tetragonal Nb₂WMo₂ (101) surface [I4/mmm], 12.6 Å slab
functional: DFT (PBE)
theoretical band gap: 0.0 eV

hexagonal InH₃O₃ [P6₃/m]
functional: DFT (PBE)
theoretical band gap: 2.7 eV
measured: InH3O3 (Im-3): band gap = 5.17 eV